First-principles data

K4La3PuO8 [R-3m] by r2SCAN shifted to the HSE06 gap → ordinary refractive index at 589 nm 1.96, c-axis refractive index at 589 nm 1.82
FrFe(SeO₄)₂ [R3̄, No. 148] by r2SCAN+U shifted to the HSE06 gap → ordinary refractive index at 589 nm 1.79, c-axis refractive index at 589 nm 1.78
LiPbGaF6 [P312] by r2SCAN shifted to the HSE06 gap + spin-orbit coupling → ordinary refractive index at 589 nm 1.60, c-axis refractive index at 589 nm 1.62
thallium mercury selenide (Tl₂Hg₃Se₄) [C2/c, No. 15] by r2SCAN+rVV10 shifted to the HSE06 gap → principal refractive index at 589 nm (25° from a) 3.58, 589 nm refractive index for polarization 51° off the c-axis 3.71, refractive index along the b axis at 589 nm 3.76
C₁₆H₁₀N₂OS [P1̄, No. 2] by r2SCAN+rVV10 shifted to the HSE06 gap → 589 nm refractive index for polarization 41° off the c-axis 1.70, principal refractive index at 589 nm (39° from a) 2.24, refractive index at 589 nm for light polarized at 32° to b 2.29
Cs₂NbI₄F₂ [I4/mmm, No. 139] by r2SCAN+rVV10 shifted to the HSE06 gap → ordinary refractive index at 589 nm 1.98, c-axis refractive index at 589 nm 1.77
C18H15N5O [P-1] by r2SCAN+rVV10 shifted to the HSE06 gap → principal refractive index at 589 nm (19° from a) 1.58, refractive index at 589 nm approximately along c* 2.11, refractive index at 589 nm for light polarized at 30° to b 2.24
cesium platinum oxide (Cs₃PtO₄) [I4/mmm, No. 139] by r2SCAN shifted to the HSE06 gap → ordinary refractive index at 589 nm 2.75, c-axis refractive index at 589 nm 2.01
rubidium yttrium scandium sulfide (Rb₃Y₂ScS₆) [C2/m, No. 12] by r2SCAN+rVV10 shifted to the HSE06 gap → RI (λ = 589 nm, ⊥ ab plane) 2.20, refractive index along the b axis at 589 nm 2.32, index of refraction along a at a wavelength of 589 nm 2.32
Cu6Zn3Sn3Se4S8 [Cm] by r2SCAN shifted to the HSE06 gap → refractive index along the b axis at 589 nm 2.87, index of refraction along a at a wavelength of 589 nm 3.19, RI (λ = 589 nm, ⊥ ab plane) 3.33
rubidium orthoborate [P2₁/c, No. 14] by r2SCAN shifted to the HSE06 gap → refractive index at 589 nm approximately along c* 1.61, refractive index along the b axis at 589 nm 1.63, principal refractive index at 589 nm (3° from a) 1.64
Mn3O4 [I41/a] by r2SCAN+U shifted to the HSE06 gap → ordinary refractive index at 589 nm 2.26, c-axis refractive index at 589 nm 2.43; vs experiment: Mn3O4 (hausmannite): refractive index 2.46 (at 671 nm, in the basal plane, Li light), refractive index 2.15 (at 671 nm, along c, Li light)